First-principles data

a-HfO2 (6.7 OH/nm²), reaction Hf(NMe2)4 → HfC8H24N4(H)* (in which the surface's O-H bond parts, with what it took from the surface in brackets; Hf(NMe2)4 = tetrakis(dimethylamido)hafnium) at a full inhibitor layer of butyltrihydroxysilane (bound by Si(nBu)(OH)3 + OH* → SiC4H11O3* + H2O; 4.2 per nm²), 1.19 nm² supercell, gas pressure 10 Pa | transition-state theory on HSE06-D3(BJ)//r²SCAN+rVV10 (remark: not checked against measurements; from a constrained structure, not a true saddle; one patch of a glass that a learned potential made; the product can fall back, so it assumes a further step that takes 1 s; the reference layer relaxed to a lower form; the top may be a constrained point on the way into the layer; with estimated vibrations) | lg(r_net / s⁻¹) per site, competing pathways excluded, T = 150 °C: -12.3 | lg(r_net / s⁻¹) per site, competing pathways excluded, T = 250 °C: -13.7 | lg(r_net / s⁻¹) per site, competing pathways excluded, T = 350 °C: -14.8
pristine TiN(100), reaction [C4H9S]* + MoO2(acac)2 → acac* + [C4H9S]MoO2(acac) (MoO2(acac)2 = bis(acetylacetonato)dioxomolybdenum) at a full inhibitor layer of butanethiol (bound by BuSH → C4H9S* + ½ H2; 5.6 per nm²), less one molecule per cell,, 1.78 nm² supercell | r²SCAN+rVV10 (remark: not checked against measurements; a higher saddle may lie on the way; a structure isn't fully relaxed; from a constrained structure, not a true saddle; the reference layer relaxed to a lower form) | apparent activation energy relative to the separated reactants: 2.04 eV
a-SiO2 (4.1 OH/nm²), MoO2Cl2 adsorbed on a full inhibitor layer of benzoic acid (bound by PhCOOH + OH* → C7H5O2* + H2O; 3.4 per nm²), 1.45 nm² supercell, gas pressure 10 Pa | transition-state theory on r²SCAN+rVV10 (remark: not checked against measurements; one patch of a glass that a learned potential made; the slab has a lower form; with estimated vibrations) | log10 of the fractional coverage of physisorbed or chemisorbed intact molecules in equilibrium with the gas at 400 °C, not counting reactions: -9.7
W (110), bare, reaction C4H12NSi* → CH3* + C3H9NSi* at a full inhibitor layer of bis(dimethylamino)dimethylsilane (bound by SiMe2(NMe2)2 → SiC4H12N* + C2H6N*; 1.3 per nm²), 1.48 nm² supercell | transition-state theory on r²SCAN+rVV10 (remark: this method missed its lab check on layers' densities and losses; with estimated vibrations) | Arrhenius Ea of the forward reaction at 250 °C: 0.73 eV | logarithmic forward prefactor log10(νf/s⁻¹) at 250 °C: 12.9 | decadic logarithm of the rate constant for the forward step in s⁻¹ at 250 °C: 5.9 | log10 of the one-way (forward) rate per site in s⁻¹ at 250 °C, with no reverse reaction: 5.9
Ru (0001), bare, reaction Ni(dmap)2 → Ni(dmap)* + dmap* (Ni(dmap)2 = bis(1-dimethylamino-2-propoxo)nickel), 1.57 nm² supercell | RPBE//r²SCAN+rVV10 (remark: r2SCAN+rVV10 missed its lab check on barriers; the adsorbed molecule has a nearly broken bond; the saddle may be that of another motion) | ETS − EIS, with the adsorbed state as initial state (IS): -0.28 eV
Cu (111), bare, RuO4 adsorbed on a full inhibitor layer of isopropanol (bound by iPrOH → C3H7O* + ½ H2; 3.4 per nm²), 1.48 nm² supercell | rev-vdW-DF2//r²SCAN+rVV10 (remark: not checked against measurements; the inhibitors move aside, over an unknown barrier) | molecular adsorption energy (negative if bound): -2.59 eV